Calculated properties

r²SCAN gives hexagonal lithium in P6_3/mmc a crystal density of 0.52 g/cm3, an energy of cohesion of 1.49 eV/atom and a DOS(E_F) of 0.405 per eV per atom. In experiments on Li (Im-3m), the density is 0.534 g/cm³ (specific gravity) and the cohesive energy is 1.66 eV per atom.
PBE predicts that cubic NdMgZn2 in Fm-3m has a crystal density of 5.84 g/cm3, an energy relative to competing phases of -62 meV atom⁻¹ and a DOS(E_F) of 0.40 per eV per atom.
PBE gives trigonal Eu2O(O2)2 in P-3m1 a crystal density of 6.27 g/cm3, an energy relative to competing phases of 418 meV atom⁻¹, an energy of cohesion of 4.44 eV/atom and a DOS(E_F) of 1.45 per eV per atom.
r²SCAN+rVV10 gives orthorhombic LaPtAu in Pnma a crystal density of 13.24 g/cm3, an energy relative to competing phases of -5 meV atom⁻¹, an energy of cohesion of 5.73 eV/atom and a DOS(E_F) of 0.39 per eV per atom.